## Si(100)-(2×1) with one NH2 and one H per dimer, all NH2 on the same side of the dimer row, reaction N-H* + SiH2Cl2 → N-SiH2Cl* + HCl (first ligand exchange), 1.18 nm² supercell
r²SCAN+rVV10 results
change in the pre-reaction adsorption energy on including ZPE: 0.02 eV
zero-point correction to ΔE_rxn, from the separated reactants to the separated products: -0.11 eV

## α-cristobalite SiO2(101) surface with 4.9 single silanol groups/nm², reaction O-GaMe2* + NH2 → O-GaMe(CH2)* + NH3 (hydrogen abstraction by a radical; following O-H* + GaMe3 → O-GaMe2* + CH4; the grafted Ga is bonded to one O and one OH of the surface), cell area 1.63 nm²
r²SCAN+rVV10 results
remark: no other adsorption site was searched
vibrational zero-point contribution to the adsorption energy ΔE_ads in the pre-reaction complex: 0.09 eV